Calculated properties

Crystal, Space group, Case, Method, Result
Sc2ZrIn, "I-4m2, #119", -, MACE-MPA-0 (machine-learned potential), ΔHf -0.24 eV/atom
Fe4Ir2GaGe, "P-4m2, #115", "neutral Ga-site vacancy (V_Ga), 32-atom simulation cell", r2SCAN meta-GGA, average DOS within approximately ±0.4 eV of the Fermi level 0.543 states/eV per atom; spin polarisation near the Fermi level -37.92 %; net spin magnetization integrated over the cell 45.01 Bohr magnetons; maximum local spin moment 3.034 Bohr magnetons
Sc3MnC3, Cmcm, "(001) surface, 7.0 Å film", GGA-PBEsol, work function 3.69 eV
ordered Sr0.2Ca0.8O, "C2/m, #12", "(010) face, thickness t = 6.8 Å", HLE16, electron affinity 1.34 eV